crystal  space group  system  method  remark  substitution energy E_sub [eV]
BaWN3  P1  C substituting for N (site 5 of 6), 1 in 18  r2SCAN meta-GGA  -  1.23
cubic CNb  -  La_Nb, 1/27 substitution  HSE06 hybrid DFT  doubtful  4.10